[r2SCAN+rVV10] Sr4SnTe5 (space group #79): stiffness matrix element C11 = 83.3 GPa, stiffness matrix element C12 = 19.0 GPa, stiffness matrix element C13 = 8.5 GPa, stiffness matrix element C33 = 84.5 GPa, stiffness matrix element C44 = 14.0 GPa, stiffness matrix element C66 = 24.4 GPa